HfZrO4 (space group Pc), Y on Zr's site next to a vacancy of O, polar orthorhombic phase, Hf and Zr in alternate (001) planes, charge +2, spin 1/2, on the O site with 1 Hf and 2 Zr at a mean 2.11 Å, about C1 symmetry, nucleus: Hf with 7 O at 2.05 to 2.22 Å, 2.14 Å from the atom with the most spin / r2SCAN on HSE06 geometries (remark: the isotropic part lacks core polarization) / A<sub>iso</sub>(¹⁷⁷Hf) -21.3 MHz / axial part (A∥ − A<sub>iso</sub>)/2 of the ¹⁷⁷Hf hyperfine tensor 0.60 MHz
4H-SiC (space group P63mc), Ga on Si's site next to Si on C's site, 4H polytype, charge 0, Cs symmetry, local vibrational mode: the 2nd highest of 2, in a phonon gap / r²SCAN (remark: its lab check passed, but had no case like this) / ²⁸Si→³⁰Si isotope shift of the harmonic frequency for the defect's Si atom -9.5 cm^-1 / harmonic LVM isotope shift, ³⁰Si substituted for ²⁸Si at one Si 2.15 Å from the defect's Si -5.8 cm^-1
(CH3)2NNH2* dissociation into N(CH3)2* and NH2* on Rh(111) with 3.0 preadsorbed PF3 per nm², supercell area of 1.01 nm² / harmonic transition-state theory on rev-vdW-DF2 (remark: this method missed its lab check on clean surfaces' barriers; the layer rearranges into a higher form than its reference, and a lower one may exist; any barrier to entering the layer is left out; may be too fast, as any rise to the separated fragments isn't counted) / log10 γ (reaction probability per gas-phase collision with the surface, no blocking by the layer, 300 °C) 0.0
beta-Si<sub>3</sub>N<sub>4</sub>, substitutional carbon on the silicon site next to a nitrogen vacancy, at the N site with 3 Si neighbors (average distance 1.73 Å), spin moment 0 μB in the +1 charge state and 1 μB in the 0 charge state / HSE06 + one-dimensional multiphonon theory (remark: such values missed their lab check badly, and real capture can be far faster) / direct MPE hole capture cross section at 300 K (initial charge 0) 1.5e-20 cm² / direct MPE hole capture cross section at 150 K (initial charge 0) 1.3e-20 cm² / direct MPE hole capture cross section at 450 K (initial charge 0) 3e-20 cm² / direct multiphonon rate coefficient for hole capture at T = 300 K into the defect with initial charge q = 0 1.8e-13 cm³/s / apparent activation energy E<sub>σ</sub> for hole capture at charge 0, from the cross-section near 300 K 0.03 eV
amorphous In-Ga-Zn oxide (In:Ga:Zn = 1:1:2), Ga atom (neighbours O at 1.79, 1.85, 1.86 and 1.90 Å; nearest metal In at 2.99 Å; 2.53 Å from the defect) at interstitial H (charge +1; as a hydroxyl; nearest metals Ga at 2.5 Å, In at 2.7 Å, Zn at 2.7 Å, Zn at 2.7 Å and Zn at 2.9 Å) / LAK ΔSCF on r2SCAN geometries (remark: not checked against measurements; a learned potential made the glass; without the cell's charged background, about 0.2 eV higher per unit of positive charge) / Ga 2p core-level binding energy shift relative to the Ga average in the defect-free film 0.41 eV
Au4 cluster adsorbed on monolayer MoSe<sub>2</sub>, lowest-energy geometry found, no chemical reaction with the support / r2SCAN+rVV10 (remark: this method missed its lab check) / energy gain per atom on clustering of isolated adatoms (positive if clustering is favourable) 1.26 eV / energy required to detach a single atom from the cluster onto the bare surface as an isolated adatom 2.00 eV / per-atom energy with the bulk metal as zero 1.52 eV / E<sub>b</sub>/n relative to isolated gas-phase atoms (positive = bound) 2.30 eV / energy required to break up into separate 2- and 2-atom clusters on the surface 1.36 eV
amorphous indium gallium oxide with an atomic In:Ga ratio of 1:2, O atom (bonded to 1 In and 2 Ga; 2.56 Å from the defect) at an O vacancy holding one H (charge -1; as H on metal; the missing O was bonded to 1 In and 2 Ga; nearest metals Ga at 1.6 Å, In at 1.7 Å, Ga at 2.1 Å, Ga at 3.2 Å and Ga at 3.8 Å) / r²SCAN (remark: such values missed their lab check; a learned potential made the glass; metals trap two of the electrons, and in HSE06 such forms are almost never as stable as charge +1) / ¹⁷O quadrupolar coupling constant C_Q 4.22 MHz / electric-field-gradient (EFG) asymmetry η 0.85
gaseous Mn(iPr-amd)2, name: bis(N,N'-diisopropylacetamidinato)manganese / binary-encounter-Bethe (BEB) theory on Hartree-Fock orbitals with an ωB97M-V threshold (remark: not checked against measurements; its ionization threshold is unsure) / total electron ionization cross section at 8 eV 0.409 Å² / total electron ionization cross section at 10 eV 1.29 Å² / total electron ionization cross section at 12 eV 2.48 Å² / total electron ionization cross section at 15 eV 6.37 Å² / total electron ionization cross section at 20 eV 17.0 Å² / total electron ionization cross section at 30 eV 33.5 Å²
gallium nitride GaN, substitutional silver on the gallium site, net charge -2 e / PBEsol (partly with r2SCAN force constants) + T-matrix (remark: not checked against measurements; the defect's scattering is probably a little low; a charged defect's resonance can depend on the cell's size) / lowest frequency of resonant phonon scattering, identified from phase shifts, sharp or broad 2.0 THz
β-Ga2O3 (space group C2/m), Fe on Ga's site next to Li on Ga's site, charge -1, spin 2, on the Ga site with 4 O at a mean 1.84 Å and the Ga site with 6 O at a mean 2.00 Å, about C1 symmetry, nucleus: Ga with 6 O at 1.93 to 2.07 Å, 3.03 Å from the atom with the most spin / HSE / ⁶⁹Ga quadrupolar coupling constant C<sub>Q</sub> 19.2 MHz / EFG asymmetry (V<sub>xx</sub> − V<sub>yy</sub>)/V<sub>zz</sub> 0.12 / net unpaired spin inside the atomic Voronoi polyhedron 0.007 electrons / spin-up minus spin-down s occupation in the atom's PAW sphere 0.003 electrons / net p-electron spin within the atom's projector augmented-wave sphere 0.005 electrons / d-projected spin magnetization within the atom's PAW sphere 0.002 electrons
gaseous SiCl4(PMe3), name: tetrachloro(trimethylphosphine)silicon / G0W0@ωB97X-D3(BJ)//ωB97X-D3(BJ) (remark: not checked against measurements) / binding energy of occupied level 14, counted from the highest, with levels of like energy grouped 23.4 eV / binding energy of occupied level 15, counted from the highest, with levels of like energy grouped 23.9 eV / binding energy of occupied level 16, counted from the highest, with levels of like energy grouped 24.8 eV / binding energy of occupied level 17, counted from the highest, with levels of like energy grouped 25.2 eV / binding energy of occupied level 18, counted from the highest, with levels of like energy grouped 26.0 eV
gaseous TiF4(C2H4), name: (ethylene)tetrafluorotitanium / binary-encounter-Bethe (BEB) theory on G0W0 levels//ωB97X-D3(BJ) (remark: not checked against measurements) / total electron ionization cross section at 100 eV 12.9 Å² / total electron ionization cross section at 200 eV 11.3 Å² / total electron ionization cross section at 500 eV 7.29 Å² / total electron ionization cross section at 1000 eV 4.59 Å²
amorphous gallium zinc oxide with an atomic Ga:Zn ratio of 1:5, O atom (neighbours Zn at 1.93 Å (which has 4 O), Zn at 1.97 Å (4 O), Zn at 2.02 Å (4 O), Zn at 2.05 Å (4 O)), defect-free, melt-quenched sample 2, broadened by 1 eV, energy scale aligned to the experimental peak of ZnO / r2SCAN with half a core hole (remark: such values missed their lab check; a learned potential made the glass) / photon energy at which the O K-edge absorption cross section first reaches 0.25 Mb 532.20 eV / normalized first moment of the O K-edge XAS spectrum over 528–548 eV 538.54 eV / O K-edge XANES peak energy (peak 1 of 2) 535.3 eV / energy of the 2nd of 2 peaks in the O K-edge XANES 543.6 eV
Ge(100)-(2×1), with one H on each dimer atom, etch step (*Ge)Ge(OH)3 + H2O(g) → *GeH + Ge(OH)4(g) (H2O breaking the last Ge-Ge back bond; once the site has reacted with 2 H2O), 1.28 nm² cell / rev-vdW-DF2//r2SCAN+rVV10 (remark: not checked against measurements) / ΔE<sub>ads</sub> prior to reaction (< 0 when bound) -0.45 eV
SiH<sub>2</sub>CH<sub>3</sub>/CoSi(100) adsorption system (Co/Si-terminated, 6.8 CH<sub>3</sub>/nm² preadsorbed), slab cell with a surface area of 1.17 nm² / RPBE//rev-vdW-DF2 (remark: the same calculation in rev-vdW-DF2 missed its lab check on clean surfaces; the layer rearranges into a higher form than its reference, and a lower one may exist) / reaction energy to form it from the gases CH<sub>4</sub>, SiH<sub>4</sub> and H<sub>2</sub> 0.92 eV / change in E<sub>ads</sub> with respect to the pristine surface (positive = less strongly bound) 1.16 eV
a-In<sub>2</sub>O<sub>3</sub>, In atom (bonded to 5 O at 2.05 to 2.32 Å), defect-free quenched configuration #6 / r2SCAN with semicore states (remark: such values missed their lab check, which had only other elements; a learned potential made the glass) / ¹¹⁵In quadrupolar coupling constant C_Q -202 MHz
zinc indium gallium oxide ZnInGaO<sub>4</sub> (space group R3m), substitutional vanadium on the zinc site, ordered structure, charge state +1, 2 unpaired electrons, free-carrier scattering neglected, defect concentration 1 × 10²⁰ cm⁻³ / r2SCAN + T-matrix and Boltzmann transport (remark: this method missed its lab check on dopants that give free carriers; leaves out scattering by the defect's spin or reorientation; the real, disordered material conducts heat much less well) / avg. phonon-defect scattering rate (ΔM only, f = 0.5 THz) 0.00026 ns⁻¹ / avg. phonon-defect scattering rate (ΔM only, f = 1 THz) 0.0045 ns⁻¹ / avg. phonon-defect scattering rate (ΔM only, f = 1.5 THz) 0.027 ns⁻¹ / avg. phonon-defect scattering rate (ΔM only, f = 2 THz) 0.10 ns⁻¹ / avg. phonon-defect scattering rate (ΔM only, f = 3 THz) 1.3 ns⁻¹ / avg. phonon-defect scattering rate (ΔM only, f = 4 THz) 4.6 ns⁻¹
near-interface C interstitial in nitrided SiO<sub>2</sub>/4H-SiC on the polar faces, 1.8 Å into the amorphous SiO2 from interface 1, the Si face, (0001), of 4H-SiC against nitrided SiO2, bonded to 1 C + 1 H at charge +2, bonded to 1 C + 2 Si at charge -2, Fermi level at the VBM of 4H-SiC, against graphite / HISS (remark: one site in one model; not checked against measurements) / formation energy of the -1 charge state 3.77 eV
(Ca, Si) co-doped layered hexagonal GaN with 16.7% Ca and 16.7% Si on the cation sites, layers held flat, epitaxially strained to the (0001) plane of the wurtzite phase at 0% biaxial strain, single Ga<sub>32</sub>Ca<sub>8</sub>Si<sub>8</sub>N<sub>48</sub> SQS / HSE06 on r2SCAN+rVV10 geometries (remark: not checked against measurements) / valence band maximum relative to that of the wurtzite film, aligned at the anions 0.05 eV / lowest unoccupied eigenvalue with the wurtzite film's set to zero (anion alignment) -0.35 eV
reaction Al(C2H5)2(EtCp)* → Al(C2H5)(EtCp)* + C2H5* on Al/Ru-terminated RuAl(110) / harmonic transition-state theory on RPBE//rev-vdW-DF2 (remark: an adsorbate's ring lies on the surface, and has nearly left its metal) / log10(k<sub>1</sub>/s⁻¹), forward step, T = 200 °C 13.0 / log10(k<sub>1</sub>/s⁻¹), forward step, T = 300 °C 13.1 / log10(k<sub>1</sub>/s⁻¹), forward step, T = 400 °C 13.1 / log10 of the reverse rate constant in s⁻¹ at 300 °C, per site at unit coverages 8.6
HCOOH* decomposition to HCOO* + H* over Ru(10-15) in the presence of coadsorbed ethylcyclopentadienyl (EtCp) at 1.8 nm⁻², slab cell with a surface area of 1.69 nm² / r2SCAN+rVV10//rev-vdW-DF2 (remark: the same calculation in rev-vdW-DF2 missed its lab check on clean surfaces' barriers; any barrier to entering the layer is left out) / saddle-point energy with respect to the gaseous reactant -0.99 eV
AlInSe<sub>2</sub>Te in a single α-In<sub>2</sub>Se<sub>3</sub>-type layer with bottom-up stacking Se, Al, Te, In, Se, polar form = fourfold metal below, reversed form = fourfold metal above, evaluated at the polar form's lattice / PBEsol with spin-orbit coupling (remark: not checked against measurements; the polar form is unstable) / valence band maximum at the Γ point with respect to the top-surface vacuum level -4.482 eV / zone-center conduction-band minimum (CBM) measured from the upper-surface vacuum level -4.147 eV
monoclinic HfO<sub>2</sub>(-111) hydroxylated to 2.3 bridged and 2.3 terminal OH groups/nm², O atom (in C5CrO5; bonded to C, and to Hf of the surface; one of 2 alike) of the adsorbed product of the step Cr(CO)6 → Cr(CO)5* + CO, adsorbed at a surface density of 0.76 × 10¹⁴ per cm² / PBEsol ΔSCF on r2SCAN+rVV10 geometries (remark: its lab check passed, but had no case like this; the product may have lower forms; less sure, as electrons probably drifted into a level that the hole pulls down) / BE(O 1s) relative to E<sub>vac</sub> of the surface prior to adsorption (single-line experimental calibration) 538.50 eV / O 1s chemical shift referenced to the substrate's own O 1s line 3.15 eV
amorphous indium gallium oxide with an atomic In:Ga ratio of 1:5, Ga atom (bonded to 4 O; 3.46 Å from the defect) at interstitial H (charge -1; as H on metal; nearest metals Ga at 1.5 Å, In at 2.3 Å, Ga at 2.3 Å, Ga at 3.5 Å and Ga at 3.5 Å) / r²SCAN (remark: not checked against measurements; a learned potential made the glass; usually not the lowest form at this charge; includes a lasting rearrangement of the glass; without the cell's charged background, about 0.2 eV higher per unit of positive charge; with the core hole its sign may differ) / ΔE<sub>B</sub>(Ga 1s, initial state) with respect to the pristine-film Ga average -0.32 eV / initial-state chemical shift of the Ga 1s XPS binding energy from the same atom's defect-free value -0.18 eV
amorphous Al2O3 with 7.2 F per nm², F atom (bonded to C; F-C 1.35 Å) of intact adsorbed hexafluorobutadiene, coverage 0.90 per nm² / PBEsol ΔSCF on r2SCAN+rVV10 geometries (remark: its lab check passed, but had no case like this; one small patch, and a learned potential made the glass; the surface is metastable, as it has a lower form) / BE(F 1s) relative to E<sub>vac</sub> of the surface prior to adsorption (single-line experimental calibration) 693.81 eV
reaction Ir(cod)(Cp)* → Ir(Cp)* + cod* on Ir(211) precovered with 7.7 NH per nm², 1.82 nm² cell, cod: 1,5-cyclooctadiene / optB88-vdW//rev-vdW-DF2 (remark: the same calculation in rev-vdW-DF2 missed its lab check on clean surfaces' barriers; an adsorbate's ring lies on the surface, and has nearly left its metal; DFT didn't follow the whole path) / E<sub>TS</sub> − E<sub>IS</sub>, with the adsorbed reactant as initial state 2.05 eV
Sr,Ta-codoped polar orthorhombic ZrO<sub>2</sub> (Pca2₁) with 6.25% Sr and 12.5% Ta on the cation sites, relaxed lattice parameters and positions (zero stress), one Zr<sub>26</sub>Ta<sub>4</sub>Sr<sub>2</sub>O<sub>64</sub> SQS, no configurational averaging / GGA-PBEsol (remark: not checked against measurements) / lattice parameter a 5.267 Å / unit-cell edge b 5.061 Å / c 5.110 Å
C diffusion along the coincidence interface of Cu(111) with two sheets of graphene, matched at 12:13 surface cells, rotated by 16.1°, graphene strained by -1.5% and -1.5% / rev-vdW-DF2 (remark: the same calculation in r2SCAN missed its lab check; an idealized interface) / activation energy Q for diffusion parallel to [-101], incl. any defect formation 0.41 eV / activation energy Q for diffusion parallel to [1-21], incl. any defect formation 0.41 eV / activation energy in the easiest direction minus the bulk value -0.67 eV / segregation-corrected activation energy difference, Q<sub>gb</sub> + E<sub>seg</sub> − Q<sub>bulk</sub> (easiest direction) -0.86 eV
gaseous RhO(Me-amd)(CO)2, Me-amd: N,N'-dimethylacetamidinate / ωB97X-D3(BJ) (remark: a species has a lower, rearranged form) / net dipole moment 5.01 D
gaseous GeMe2Et, name: ethyldimethylgermanium / binary-encounter-Bethe (BEB) theory on G0W0 levels//ωB97X-D3(BJ) (remark: this method missed its lab check) / peak value of the total electron ionisation cross-section Q<sub>ion</sub> 16.9 Å²
Ti(OH)I<sub>3</sub>···H<sub>2</sub>O precursor complex on the gas-phase protolysis pathway to Ti(OH)<sub>2</sub>I<sub>2</sub> + HI, in the singlet electronic state / PBE0-D3(BJ)//ωB97X-D3(BJ) (remark: not checked against measurements; a structure keeps a stray imaginary mode) / enthalpy relative to the separated reactants at 298 K -37.1 kJ/mol
NO on P's site in free-standing monolayer phosphorene / dielectric-dependent range-separated hybrid r2SCAN (remark: such values missed their lab check) / transition level ε(0/-1) measured from the VBM 2.16 eV / transition level ε(0/-1) measured down from the CBM -0.01 eV / charge-state transition energy E(0/-1) on the absolute vacuum scale -3.60 eV